Computed values

Calculations on Ba2LaRhO6 in Fm-3m with r²SCAN yield a formation energy of -2.5 eV per atom.
With GGA-PBEsol, we obtain for Al8Pt3Ru5 in Pm-3m a formation energy of -0.9 eV per atom.
Calculations on Fe3Ti2Zr in P4/mmm with GGA-PBEsol yield a formation energy of -0.4 eV per atom.
With r²SCAN-L, we obtain for BaGeIr in P4/nmm (remark: doubtful: it includes the strain energy of another functional's geometry) a formation energy of -0.6 eV per atom.